Computed values

Ti3Os5Ge2 [I4/m, No. 87], O_{i} defect | r2SCAN meta-GGA | binding energy (BE) of one additional O atom 0.37 eV | relaxation volume of one O interstitial 9.9 Å3 | M_tot(host cell + one O atom) − M_tot(host cell) 0.00 μB
2H-VS2 | HSE06 hybrid DFT | theoretical smallest direct band-gap energy E_g,dir 0.88 eV
MgZnO2 [Pbam] | r2SCAN meta-GGA | V/N 12 Å3/atom
Sr2Th3Si3C [P6_3/mcm, No. 193], (0001) surface plane | r2SCAN meta-GGA | valence band maximum below the vacuum level 2.5 eV
orthorhombic FeTe2 | the study of doping limits (r²SCAN, against HSE06's band edges) | E_C − E_F at the n-type doping limit 0.24 eV | p-type doping limit above the VBM -0.61 eV
Ho2ScHfRe4Os4 [P3m1, No. 156], (10-10) surface plane | r2SCAN meta-GGA | E_surf 2.5 J/m²
Ca3SiO5 [P4/ncc, No. 130] | r2SCAN meta-GGA | theoretical bandgap 4.7 eV
Ca3In2Te4 [P-3m1, No. 164] | r2SCAN meta-GGA | theoretical bandgap 0.6 eV
2H-WTe2 [P6_3/mmc, No. 194] | r²SCAN+rVV10 | bulk modulus B_0 41 GPa
HfV4O12 [P21] | HSE06 hybrid DFT | theoretical bandgap 3.8 eV
TiW2Au [P4/nmm, No. 129], (0 0 1) surface plane | r2SCAN meta-GGA | meta-GGA (r2SCAN) adsorption energy for *O 0.12 eV | energy of adsorption of OH (r²SCAN meta-GGA) -0.11 eV | ΔE(O*) − ΔE(OH*) computed with r2SCAN 0.23 eV
NaCa3CeV3O13 [P-1], element: O | r²SCAN+U | formation energy of a surface O vacancy 3.54 eV
Sr23AgZr4O32 [Cmmm] | PBE0 | crystal density 4.83 g/cm³ | energy above the lowest-energy combination of other phases 31 meV/atom
sulvanite-type Cu3VTe4 | DD-r²SCANH with spin-orbit coupling | theoretical bandgap 1.1 eV
Ti2V2SnC3 [P6_3/mmc, No. 194] | r2SCAN meta-GGA | crystal density 6.20 g/cm³ | atomisation energy per atom 6.30 eV atom⁻¹ | D(E_F) 0.534 per eV per atom
Li4Ba3Cu2Ge2SiS12 [C2, No. 5], P_{S} defect | the study of a defect (r²SCAN, against HSE06's band edges) | defect formation energy E_f (E_F at midgap, most favorable chemical potentials) 1.34 eV | photon energy at the acceptor emission maximum 1.32 eV